crystal, symmetry, case, functional, calculated energy gap [eV], experiment
(101̄0) hexagonal Eu surface, P6₃/mmc, d_slab = 9.9 Å, HSE06, 0.00, "bulk Eu (phase not stated): band gap = 0 eV (metallic, no gap)"
(001) monoclinic SnCdGe₂O₆ surface, C2/c, d_slab = 10.5 Å, HSE06, 2.65, -
(101) tetragonal Ta₄HfSi₃ surface, I4/mcm, d_slab = 11.3 Å, HSE12s, 0.00, -
CaPbO3, Pnma, "(001) surface, 11.3 Å film", HISS, 2.08, -